DFT results

At the WC level, the (110) surface of ZnAl3 (P4/mmm) (8.0 Å film) (remark: doubtful: it includes the strain energy of another functional's geometry) shows a surface energy per unit area of 1.0 J/m^2.